formula; symmetry; method; atomic volume [A^3/atom]
CoPdCu; P-3m1; PBEsol; 12
Ga6N5P; Cm; GFN1-xTB (tight binding); 15